When Hg6Cd11SnSe6S12 in P1 is calculated with r²SCAN+rVV10, the calculated density is 5.97 g/cc, the ΔE vs. competing phases is 54 meV per atom and the cohesion energy is 2.64 eV/atom.